Simulation summary

Pb2BaS3 (space group P-3m1, #164) by N12 (remark: doubtful: it includes the strain energy of another functional's geometry) -> ΔHf -0.9 eV per atom